Q: What does r2SCAN+rVV10 with HSE06 band edges give for a hafnium germanate (001)/ruthenium monosilicide (100) heterostructure?
A: The Ev(HfGeO4) - Ev(RuSi) is -4.29 eV and the Ec(HfGeO4) - Ec(RuSi) is 1.25 eV.